First-principles data

With hybrid DFT (HSE06), we obtain for the (101̄0) face of BaMnP₂S₈ (No. 147) (10.0-Å-thick slab) a CBM depth below vacuum of 5.08 eV.
With DFT (r2SCAN), we obtain for a mercury substitutional on copper (Hg_Cu) in Cu₂MnGeS₄ (No. 121) (sublattice concentration 1/8) a lattice constant a of 5.430 angstrom, a cell parameter along the c axis of 10.59 angstrom, a mean distance between the dopant and its 4 nearest neighbours of 2.527 angstrom and a ΔV_atom/V_atom of 2.793 %.
Calculations on the (101̄0) face of Sc₂InN (No. 194) (11.2-Å-thick slab) with DFT (LDA) yield a work function Φ of 2.81 eV.
With r2SCAN+SOC, we obtain for a vanadium substitutional on germanium in Hf₂Ge (No. 140) (sublattice concentration 1/8) (remark: doubtful: it includes the strain energy of another functional's geometry) a substitution energy of 3.32 eV.
With DFT (r2SCAN), we obtain for a neutral iron-on-aluminum antisite defect (Fe_Al) in Fe₅Al₃ (No. 229) (32-atom supercell) a density of states N(E) averaged over approximately E_F ± 0.4 eV of 0.723 states/eV per atom, a near-E_F spin polarization of -52.75 %, a net spin magnetization integrated over the cell of 51.33 Bohr magnetons and a highest spin moment of any atom of 2.786 Bohr magnetons.
With HSE03, we obtain for the (0 1 0) face of GaAlBAs₃ (No. 44) (11.3-Å-thick slab) an ionization potential of 5.00 eV.
Calculations on CaMnF₆ (No. 225) with DFT (PBEsol) yield a magnetic moment of 0.38 μ_B/atom.
Calculations on a strontium substitutional on barium (Sr_Ba) in Ba₂IrGaN (No. 123) (sublattice concentration 1/12) with hybrid DFT (HSE06) (remark: doubtful: it includes the strain energy of another functional's geometry) yield a substitution energy of 0.04 eV.
With DFT (r2SCAN), we obtain for a neutral titanium monovacancy (V_Ti) (next to 1 Ir, 4 Rh and 9 Ti) in Ti₄IrRh (No. 123) (24-atom host supercell, chemical potentials taken from the elemental phases) an E_form of 3.50 eV.
With BLYP+D3, we obtain for a two-dimensional (2D) nanosheet of ordered In₀.₅Ga₀.₅Cl₃ a mean 2D Young's modulus of 22.70 N/m.
With DFT (r2SCAN), we obtain for the (1 0 0) face of PdSn₄ (No. 125) (12.9-Å-thick slab) a density of states N(E) averaged over approximately E_F ± 0.2 eV of 0.498 states/eV per atom.
Calculations on a neutral titanium monovacancy (V_Ti) in tetragonal barium titanate (No. 99) (40-atom supercell) with r2SCAN+D3(BJ) yield a calculated width of the largest electronic gap close to E_F of 2.422 eV and a calculated gap between the highest occupied and lowest unoccupied levels of 0.000 eV. When undoped BaTiO3 (tetragonal, P4mm) is measured, the band gap is 3.3 eV.